Simulation summary

Compound	Case	Theory	Remark	Result
InGaZnO4 (amorphous)	O atom (bonded to 2 Ga and 1 Zn; 3.86 Å from the defect) at an O vacancy (charge 0; the missing O was bonded to 1 Ga and 2 Zn; nearest metals Zn at 1.8 Å, Zn at 2.4 Å, Ga at 3.5 Å, Zn at 3.6 Å and Zn at 3.6 Å)	HSE06 on r²SCAN geometries	such values missed their lab check; a learned potential made the glass; it may ionize in a larger cell; includes a lasting rearrangement of the glass	¹⁷O quadrupolar coupling constant C_Q 5.49 MHz
amorphous phase of In-Ga-Zn-O with 3:1:2 cation stoichiometry	O atom (bonded to 3 In and 1 Zn at 1.95 to 2.23 Å), defect-free, melt-quenched sample 5	DFT-r2SCAN	such values missed their lab check; a learned potential made the glass	¹⁷O quadrupolar coupling constant C_Q -0.73 MHz; electric field gradient asymmetry parameter 0.70
amorphous In2O3	O atom (bonded to 3 In at 2.08 to 2.19 Å), defect-free, quenched sample 3	LAK on r²SCAN geometries	such values missed their lab check; a learned potential made the glass	¹⁷O quadrupolar coupling constant C_Q 3.94 MHz
amorphous Ga-Zn-O with Ga:Zn = 1:2	O atom (of a hydroxyl; neighbours Ga at 1.85 Å (which has 4 O), Zn at 1.97 Å (4 O); H at 1.010 Å; 1.01 Å from the defect) at interstitial H (charge -1; as a hydroxyl; nearest metals Zn at 2.4 Å, Ga at 2.4 Å, Zn at 2.4 Å, Zn at 2.7 Å and Zn at 2.7 Å)	LAK on r²SCAN geometries	such values missed their lab check; a learned potential made the glass; metals trap two of the electrons, and in HSE06 such forms are almost never as stable as charge +1	¹⁷O quadrupolar coupling constant C_Q 5.07 MHz; electric field gradient asymmetry parameter 0.80